{"formula": "NiPdPt2Sn2", "sg": "Pm", "xc": "GGA-PBEsol", "volume [Å³ per atom]": 16.4}
{"formula": "CaAu2SiSe4", "sg": "I222", "xc": "r2SCANh", "theoretical band gap [eV]": 1.72}
{"formula": "In₃Pd₄Mg₂", "sg": "P-3m1", "case": "neutral missing indium atom (14-fold site), supercell size: 36 atoms, reference: pure elements", "xc": "r2SCAN-L", "remark": "doubtful: it includes the strain energy of another functional's geometry", "defect formation energy [eV]": 0.26}
{"formula": "Zr2O", "sg": "P-3m1", "xc": "r²SCAN", "lattice constant a [Å]": 3.276, "lattice constant c [Å]": 5.195, "density [g/cm³]": 6.826, "mean distance to the nearest neighbour [Å]": 2.319, "shortest distance between two atoms [Å]": 2.319}